DFT results

crystal & space group & case & observed & functional & magnetic moment [μB/atom] \\
\hline
Hf$_{2}$SnV$_{2}$Se$_{10}$ & P$\bar{3}$m1, #164 & - & - & HSEsol & 0.13 \\
MnTaO4 & P2/c & - & - & hybrid DFT (HSE06) & 0.67 \\
Cu2Sb-type MnAlGe & P4/nmm, #129 & - & saturation moment per atom 0.567 μB (Cu2Sb type, spontaneous moment) & DFT (PBEsol) & 0.59 \\
RuCo$_{6}$Ni & P4/mmm, #123 & - & - & PBEsol+SOC & 1.27 \\
Fe3Pd8 & C2/m & - & - & AM05 & 1.07 \\
corundum-type V$_{2}$O$_{3}$ & - & +3.38% shear strain between [0001] and [11-20] & - & optB88-vdW & 0.76 \\
CsOsBr$_{6}$ & R$\bar{3}$m, #166 & at 4 GPa & - & DFT (r2SCAN) & 0.38 \\
EuNi$_{4}$Sb$_{2}$ & P4$_{2}$/mnm, #136 & - & - & DFT (r2SCAN) & 1.01 \\